r²SCAN on HSE06 geometries gives the carbon-carbon pair (C_N–C_N) in β-silicon nitride (charge -1, spin 1/2, on the N site with 3 Si at a mean 1.73 Å and the N site with 3 Si at a mean 1.73 Å, about C3h symmetry, nucleus: Si with 4 N at 1.70 to 1.74 Å, 4.3 Å from the atom with the most spin, mean of 3 alike) (remark: this charge is never the stable one; the isotropic part lacks core polarization) an isotropic ²⁹Si hyperfine parameter A_iso of 2.55 MHz and an anisotropic part b of the silicon-29 hyperfine interaction (where A∥ = a + 2b) of 0.17 MHz.
r²SCAN+rVV10 predicts that one Cl2 molecule in Si36F8O68 model of FSG (SiOF) containing 7 atom % F (at one cell's lowest site, centred 2.92 Å from the nearest atom of the undisturbed glass, closest contact Cl to O 3.16 Å) (remark: not checked against measurements; the glass is a bond-switching model) has a solution energy (relative to the free gas, negative if bound) of -0.53 eV and an E_sol(with ZPE) − E_sol(without ZPE) of 0.02 eV.
LAK with a full core hole on r²SCAN geometries predicts that an O atom (neighbours Ga at 1.85 Å (which has 4 O), Zn at 2.03 Å (4 O), In at 2.12 Å (5 O); 3.22 Å from the defect) at an O vacancy (charge 0; the missing O was bonded to 3 In; nearest metals In at 1.3 Å, In at 2.2 Å, In at 3.0 Å, Zn at 3.3 Å and In at 3.3 Å) in amorphous multicomponent oxide with In, Ga and Zn cations in a mole ratio of 5:1:6 (1 eV broadening, energy scale calibrated to ZnO's measured peak) (remark: not checked against measurements; a learned potential made the glass; includes a lasting rearrangement of the glass) has an absolute height of the 1st of 4 peaks in the oxygen K-edge absorption spectrum of 1.04 Mb, a maximum cross-section σ_max of O K-edge absorption peak 2 of 4 of 0.77 Mb, an O K-edge XAS peak height (absolute cross section, 3rd of 4 peaks) of 0.62 Mb and an O K-edge NEXAFS peak height (absolute cross section, 4th of 4 peaks) of 0.36 Mb.
RPBE//rev-vdW-DF2 gives the reaction Ru(cymene)(chd)(g) + CH3OH(g) + 33/2 O2(g) → Ru(s) + 17 CO2(g) + 13 H2(g) (chd: 1,3-cyclohexadiene, cymene: p-cymene) (remark: this method missed its lab check, putting depositions too far uphill) an electronic contribution to the reaction energy of -63.21 eV, a Gibbs free energy of reaction at 200 °C and 1 bar partial pressure of each gas of -71.45 eV, a Gibbs free energy of reaction at 300 °C and 1 bar partial pressure of each gas of -72.75 eV and a Gibbs free energy of reaction at 400 °C and 1 bar partial pressure of each gas of -74.10 eV.
rev-vdW-DF2 gives Si-terminated TaSi2(10-12) with an adlayer of CN (1.53 nm² cell) (remark: not checked against measurements) an adlayer formation energy per adsorbate at 0.7 nm⁻², from CH4(g), NH3(g) and H2(g) of 1.88 eV, an adlayer formation energy per adsorbate at 2.6 nm⁻², from CH4(g), NH3(g) and H2(g) of 1.87 eV, an adlayer formation energy per adsorbate at 3.9 nm⁻², from CH4(g), NH3(g) and H2(g) of 1.94 eV and an adlayer formation energy per adsorbate at 6.5 nm⁻², from CH4(g), NH3(g) and H2(g) of 2.24 eV.
LAK on r²SCAN geometries predicts that an O atom (bonded to 4 In; 3.28 Å from the defect) at interstitial H (charge +1; as a hydroxyl; nearest metals In at 2.6 Å, Zn at 2.6 Å, In at 2.7 Å, In at 3.1 Å and In at 3.2 Å) in amorphous In-Zn oxide (In:Zn = 2:1) (remark: such values missed their lab check; a learned potential made the glass; includes a lasting rearrangement of the glass) has a ¹⁷O quadrupole coupling constant (C_Q) of -2.87 MHz.
LAK + Boltzmann transport with a constant mean free path predicts that Rh5Si3 in Pbam, #55 (r2SCAN structure, axes c < a < b) (remark: the same calculation in r2SCAN missed its lab check) has an initial slope dρ_H/dB of the ordinary Hall resistivity for B ∥ a at 295 K (negative if electron-like) of 2.29 ×10⁻¹⁰ m³/C, a low-field ordinary Hall constant at 295 K for a field applied along the b direction (positive if hole-like) of 2.76 ×10⁻¹⁰ m³/C, a low-field ordinary Hall coefficient R_H at 295 K for B ∥ c of 0.230 ×10⁻¹⁰ m³/C and an ordinary Hall effect (OHE) coefficient averaged over orientations at 295 K (weak field, negative for electrons) of 1.76 ×10⁻¹⁰ m³/C.
DFT (PBEsol) predicts that aluminum oxide in R-3c, #167 (corundum-type structure, in shear on (01-12) along [01-1-1], other stresses relaxed) has a shear force per unit deformed area at 21% shear strain of 31.7 GPa, a shear force per unit deformed area at 24.5% shear strain of 35.0 GPa, a shear force per unit deformed area at 25.8% shear strain of 35.6 GPa and a shear force per unit deformed area at 28% shear strain of 34.6 GPa.
transition-state theory on rev-vdW-DF2//r²SCAN+rVV10 predicts that the reaction Si-H* + SiH2I2 → Si-SiH2I* + HI (ligand exchange on a hydrogen-ended surface) on Si(100)-2×1 with both atoms of every dimer capped by a single H (1.18 nm² cell) (remark: not checked against measurements) has a log10 of the surface reaction rate constant in s⁻¹, starting from the adsorbed state, at 300 °C of 0.6 and a log10 of the surface reaction rate constant in s⁻¹, starting from the adsorbed state, at 400 °C of 2.5.
rev-vdW-DF2 gives the reaction Rh(acac)(CO)2* + O* → Rh(CH3C(O)CHC(CH2)O)(CO)2* + OH* on Rh(111) precovered with 7.6 O per nm² (1.57 nm² cell, acac: acetylacetonate) (remark: the layer rearranges into a higher form than its reference, and a lower one may exist; the search may have missed a lower arrangement of the layer) a TS C···H distance (bond cleavage) of 1.48 Å, a forming H-O bond distance at the TS of 1.15 Å, an abs(ν_imag) at the TS, rigid slab of 898 cm⁻¹, a net atomic Bader charges summed over the adsorbate in the transition state of -0.67 e and a ZPE correction to E_a,fwd of -0.16 eV.
r²SCAN with semicore states gives an O atom (bonded to 2 In and 1 Ga at 1.89 to 2.18 Å) in amorphous multicomponent oxide with In, Ga and Zn cations in a mole ratio of 1:2:1 (defect-free, quenched sample 2) (remark: such values missed their lab check; a learned potential made the glass) a ¹⁷O quadrupole coupling constant (C_Q) of 6.14 MHz.
DFT (PBEsol) predicts that C on N's site in theta-TaN in P-6m2 (remark: a doubtful electronic state; not checked against measurements) has a formation energy relative to the unstrained crystal at -1.5% hydrostatic volume strain of 46 meV, a formation energy relative to the unstrained crystal at +1.5% hydrostatic volume strain of -47 meV, a formation energy relative to the unstrained crystal at -2% biaxial strain in the (001) plane of 130 meV, a formation energy relative to the unstrained crystal at +2% biaxial strain in the (001) plane of -129 meV, a formation energy change ΔE_form (uniaxial stress ∥ [100], -1% strain) of 26 meV and a formation energy change ΔE_form (uniaxial stress ∥ [100], +1% strain) of -20 meV.